DFT (r2SCAN) run on CaGaN (space group P4/nmm, No. 129) finished: avg. imaginary dielectric constant from band-to-band transitions (800–2500 nm) = 8.8, ⟨σ_abs⟩/V over the 700–1350 nm band for a small sphere in H₂O = 6.6 μm² per μm³, ⟨σ_abs⟩/V over the 400–700 nm band for a small sphere in H₂O = 27.8 μm² per μm³
DFT (r2SCAN) run on Li2MgCd (space group Fm-3m, No. 225) finished: avg. imaginary dielectric constant from band-to-band transitions (800–2500 nm) = 14.0, ⟨σ_abs⟩/V over the 700–1350 nm band for a small sphere in H₂O = 3.7 μm² per μm³, ⟨σ_abs⟩/V over the 400–700 nm band for a small sphere in H₂O = 15.5 μm² per μm³
DFT (r2SCAN) run on LiPtAl2 (space group Fm-3m, No. 225) finished: avg. imaginary dielectric constant from band-to-band transitions (800–2500 nm) = 11.7, ⟨σ_abs⟩/V over the 700–1350 nm band for a small sphere in H₂O = 2.3 μm² per μm³, ⟨σ_abs⟩/V over the 400–700 nm band for a small sphere in H₂O = 28.7 μm² per μm³